Within HSE06, an O vacancy with added 2 F near the interface of amorphous Al2O3 on amorphous In3GaZn2O8 (0.4 Å into the amorphous In3GaZn2O8 from interface 1) (remark: one site in one model) is found to have a M_tot (spin) for charge state 0 of 0.00 μ_B. Within PBE0-D3(BJ) on r2SCAN+rVV10 geometries, one N2 molecule in amorphous phosphosilicate with a 1:8 phosphorus-to-silicon atom ratio (represented by Si32P4O74) (bottleneck of one cell, ring = 6 Si + 1 P + 7 O, d(bottleneck center–nearest atom) = 1.99 Å in the unperturbed host, guest–host d_min = 2.55 Å for N···O) (remark: not checked against measurements; the glass is a bond-switching model) is found to have a permeation energy barrier ΔE_perm (top of the easiest pathway through the glass, with the free gas as zero) of 1.27 eV and an activation energy for diffusion, from the most stable site to the top of the easiest path through the glass of 1.53 eV. Within r2SCAN+rVV10, the P21/c monoclinic phase of HfO2 with Mg dopants at 3.12% of cation sites and charge-neutralizing O vacancies at 1.56% of sites (in-plane cell vectors of the polar phase's (111) plane scaled by +1% biaxial strain, own orientation of lowest energy, one special quasi-random Hf31MgO63 cell) (remark: not checked against measurements) is found to have an average low-frequency dielectric constant at constant strain of 18.0, a static permittivity normal to the film at fixed strain, with its long axis at about 55° to the film's normal, its twofold axis at about 55° to the film's normal and the normal within its obtuse angle of 19.7, a one third of the trace of the optical dielectric tensor of 4.67, a lowest eigenvalue of the clamped static dielectric tensor of 15.7, a second-largest principal static permittivity at constant strain of 18.5 and an ε_max^S (static, largest principal value) of 19.9. Within rev-vdW-DF2, subsurface interstitial H under the Rh(111) surface (the most weakly bound atom of an adsorbed layer of 14.2 H atoms/nm² (8 per cell), with the others left on the surface, most stable site 2.15 to 4.3 Å deep) is found to have a H vibrational frequency (lowest of three modes, frozen lattice) of 595 1/cm, a middle of three vibrational eigenfrequencies with only the H atom free to move of 598 1/cm and a highest of the three vibrational frequencies of H (host atoms fixed) of 646 1/cm. Within r2SCAN, C1 Si1 (space group P63mc, No. 186) (4H structure, uniaxial strain ⊥ (10-10), zero transverse strain) is found to have a true stress in tension at 1.2% strain of 6.16 GPa, a true stress in tension at 3% strain of 14.8 GPa, a true stress in tension at 6% strain of 27.6 GPa, a true stress in tension at 9% strain of 38.2 GPa, a true stress in tension at 12% strain of 46.3 GPa and a true stress in tension at 15% strain of 51.3 GPa. the aqueous equilibrium [Al(H2O)6]³⁺ ⇌ [Al(OH)(H2O)5]²⁺ + H⁺ was studied in r2SCAN-D4/SMD//B3LYP-D4 with 12 explicit outer waters (remark: the same calculation in ωB97M-V/SMD missed its lab check; the method's mean absolute error on like measurements is 2.6 log units), where its negative base-10 logarithm of the acid dissociation constant at 25 °C equals 1.9. Within RPBE on r2SCAN+rVV10 geometries, Sb/1H-WS2 monolayer with one upper-face S monovacancy (one Sb atom, no substrate) (remark: the same calculation in r2SCAN+rVV10 missed its lab check) is found to have an adsorption energy at the most stable site, relative to the isolated atom (positive = bound) of 2.07 eV, a saddle-point energy for permeation relative to the free atom of 5.80 eV, an energy of the lowest-energy site referenced to the adatom on the pristine sheet of -2.17 eV and an energy difference between the penetration transition state and an adatom on the pristine sheet, positive if the transition state is higher of 5.71 eV. Within HSE06, N on C's site next to a vacancy of C in C (space group Fd-3m) (charge -2, spin 1/2, about Cs symmetry, nucleus: C with 4 C at 1.49 to 1.55 Å, 1.49 Å from the atom with the most spin, mean of 2 alike) is found to have a ¹³C hyperfine tensor eigenvalue with the smallest absolute value of -14.1 MHz, a principal ¹³C hyperfine coupling constant of intermediate magnitude of -16.4 MHz, an A(¹³C) principal value (largest in magnitude) of -16.8 MHz and a core spin-polarisation contribution to the ¹³C Fermi contact term of 1.96 MHz. Within PBE0-D3(BJ)//ωB97X-D3(BJ), the insertion WF6(g) + SiF2(g) → W(SiF3)F5(g) (remark: the same calculation in ωB97M-V missed its lab check on transition metals' reaction enthalpies) is found to have a heat of reaction ΔH at 298 K of -111.3 kJ mol⁻¹. Within PBEsol on r2SCAN geometries, the model's 4 Mo atoms bonded to seven Mo and two O in the electrode in a stack of Mo(110)–amorphous SiO2–Mo(110) junction with O added at an areal density of 1.8 nm⁻² (remark: atoms' shifts narrowly missed their lab check; one small model of the interface; the stack has a lower, rebuilt form) is found to have a mean Mo 3d XPS binding-energy shift (initial-state approximation, referenced to the mean line position inside the electrode) of 0.27 eV, a lowest Mo 3d binding energy shift in the initial-state approximation, relative to the average binding energy in the electrode interior of 0.16 eV and a maximum initial-state Mo 3d core-level shift relative to the mean line inside the electrode of 0.41 eV. the reaction CH4* → CH3* + H* on Al/Ni-terminated NiAl(110) precovered with 8.5 CH3 per nm² (surface cell area 0.94 nm²) was studied in optB88-vdW//rev-vdW-DF2 (remark: not checked against measurements), where its ΔE of reaction with adsorbates at infinite separation equals 1.61 eV. gaseous TaO(NH2)3 (name: triamidooxotantalum) was studied in ωB97M-V//ωB97X-D3(BJ) (remark: not checked against measurements; the ion is at best metastable), where its vertical photodetachment energy of the anion equals 0.78 eV. a regular N atom near the interface of nitrided SiO2 on the polar faces of 4H-SiC (1.1 Å into the amorphous SiO2 from interface 1, the Si face, (0001), of 4H-SiC against nitrided SiO2, total charge +1, reaction: H in a bond of the channel → H on the interface's N) was studied in HSE06 + transition-state theory with a kT/h prefactor (remark: one path at one site in one model; not checked against measurements), where its decadic logarithm of the forward rate constant in 1/s, corrected for zero-point energy, at 125 °C equals 8.7 and its decadic logarithm of the forward rate constant in 1/s, corrected for zero-point energy, at 400 °C equals 10.6. Within r2SCAN on PBEsol geometries, Nb on Mo's site at the 1/2⟨111⟩ edge dislocation in Mo (space group Im-3m) (Burgers vector 1/2⟨111⟩, line along ⟨112⟩, glide plane (110), one defect per 7.7 Å of line) (remark: this method missed its lab check in other metals) is found to have a segregation energy to the dislocation, sign chosen so that positive means attraction of 0.34 eV. A Ga atom (bonded to O and 2 C) of gaseous isopropoxodimethylgallium (GaMe2(OiPr)) (gas phase, single molecule) was studied in r2SCAN on r2SCAN+rVV10 geometries, where its Ga Bader charge (ground state) equals 1.39 e and its Bader charge on Ga in the core-hole state, including the charge of the hole equals 1.67 e. An O atom (bonded to 2 In and 2 Zn; 2.66 Å from the defect) at an O vacancy holding two H (charge +2; as one H on metal and a hydroxyl; the missing O was bonded to 3 In and 1 Zn; nearest metals Zn at 1.9 Å, In at 2.0 Å, In at 2.3 Å, In at 2.9 Å and Zn at 3.7 Å) in amorphous 1:1:2 indium-gallium-zinc oxide was studied in HSE06 on r2SCAN geometries (remark: such values missed their lab check; a learned potential made the glass), where its C_Q(¹⁷O) equals -3.65 MHz.